First-principles data

crystal, space group, system, functional, theoretical bandgap [eV]
NbSe2Cl2, P-1, -, GW (G₀W₀@PBE), 1.86
Ag2HgSiSeTe3(0 1 0) surface, Cm, 4.4 Å thick, HISS, 2.51